- Fe4CoMn3B4 [Amm2, No. 38]: r²SCAN formation energy -0.23 eV/atom
- AgAu3Hg4S4 [P-1], +1.5% biaxial strain in the (100) plane: HSE06 longest distance from Hg to its first shell of neighbours 2.624 Å, strain normal to the (100) plane -0.971 %
- KBiSeTe [R3m, No. 160]: rVV10 computed band gap 1.09 eV
- TiGeO4 [I-4, No. 82]: r²SCAN computed band gap 4.64 eV